Computed values

[r2SCAN, for the best-conducting or the mean polarisation] PdTe (palladium monotelluride) (space group R3m): energy of the lowest plasmon for the best-conducting or the mean polarisation = 6.97 eV